## Zr$_{2}$Au in C2/m
r²SCAN results
plasma energy ħω_p: 3.24 eV
rms band velocity at the Fermi level: 3.37 ×10⁵ m/s
electrical resistivity times electron MFP: 16.7 ×10⁻¹⁶ Ω m²
plasma frequency along the direction where it is lowest: 2.93 eV
Drude plasma energy (maximum over directions): 3.58 eV
resistivity–mean free path product along the best axis: 13.5 ×10⁻¹⁶ Ω m²

## Ta3Mn in P4/mmm
r²SCAN results
Ta 5d PDOS per atom integrated over occupied states: 4.0
occupied Ta 5d band centre relative to E$_{F}$: -2.19 eV
Mn 3d PDOS per atom integrated over occupied states: 5.9
occupied Mn 3d band centre relative to E$_{F}$: -1.71 eV

## YCo$_{2}$Al$_{9}$ in P6/mmm
r²SCAN results
mean atoms-in-molecules (AIM) charge on Y: 1.60 e
mean atoms-in-molecules (AIM) charge on Co: -5.30 e
mean atoms-in-molecules (AIM) charge on Al: 1.00 e

## trigonal NbTlNaCl₆ in #163
r²SCAN+rVV10 results
electron mass m* in the basal (ab) plane: 2.0 mₑ
m$_{e}$*[001]: 1.4 mₑ

## CrFe$_{5}$Ir$_{6}$ in Immm
r²SCAN results
V$_{zz}$(Cr): 2.11 ×10²¹ V/m²
EFG asymmetry (Cr): 0.92
modulus of the chromium nuclear quadrupole coupling e²Qq/h: 7.65 MHz
position of the highest-frequency peak in the chromium NQR spectrum: 4.33 MHz

## Li$_{2}$BaSb$_{2}$ in I4/mmm
r²SCAN+rVV10 results
V$_{zz}$(Li): -0.033 ×10²¹ V/m²
EFG asymmetry (Li): 0.00
modulus of the lithium nuclear quadrupole coupling e²Qq/h: 0.032 MHz
position of the highest-frequency peak in the lithium NQR spectrum: 0.016 MHz
V$_{zz}$(Ba): 4.41 ×10²¹ V/m²
EFG asymmetry (Ba): 0.00

## YPt$_{6}$Zn in P4/mmm
r²SCAN results
mean Bader basin volume V$_{Bader}$ of Y: 12.0 Å^3
mean Bader basin volume V$_{Bader}$ of Pt: 17.7 Å^3
mean Bader basin volume V$_{Bader}$ of Zn: 9.9 Å^3

## Hf$_{4}$Rh$_{3}$Cu in I4/mmm
r²SCAN results
bulk modulus: 160 GPa